Computed values

Formula, Space group, Functional, Result
Ag2PtBr5, P-1, r2SCAN+rVV10, calculated density 6.43 g cm⁻³; energy relative to competing phases 34 meV atom⁻¹; E_coh per atom 2.85 eV/atom
Rb3CrO8, "I-42m, tetragonal", r²SCAN, heat of formation -1.26 eV/atom
P2O2Cl2F2, "P-1, triclinic", r2SCAN+D4, magnetic moment 0.00 Bohr magnetons per atom
UNCl3, "Cmcm, orthorhombic", r2SCAN+rVV10, G-modulus 21 GPa; elastic modulus 54 GPa
Fe6K2O11, "P1, triclinic", r²SCAN, calculated density 3.69 g cm⁻³; E_coh per atom 4.76 eV/atom; DOS at the Fermi level 0.19 per eV per atom
Bi2Si2O7, "P-1, triclinic", r²SCAN, heat of formation -2.24 eV/atom
TiNa3CsS4, "P-43m, cubic", r2SCANh, volume 33.7 A^3/atom
Sb4H3Cl9, "Pm, monoclinic", r2SCAN+D4, volume 28.4 A^3/atom